Crystal & Symmetry & Theory & Result \\
\hline
NaBiHf2O6 & Imm2, #44 & evGW0 from r²SCAN & least direct gap by evGW0 5.20 eV \\
Ba2CuSeO6 & I4/mmm, #139 & DFT-HSE06 & volume 12.7 Å³/atom \\